{"formula": "single Ni adatom at a square-microfacet (A-type) step on the Au(111) surface", "xc": "transition-state theory on r²SCAN+rVV10", "remark": "this method missed its lab check on barriers", "Γ_hop per path for step descent at 25 °C [s⁻¹]": 650000, "Γ_hop per path for step descent at 100 °C [s⁻¹]": 1.5e+07, "Γ_hop per path for step descent at 250 °C [s⁻¹]": 5e+08, "Γ_hop per path for step descent at 400 °C [s⁻¹]": 3.5e+09}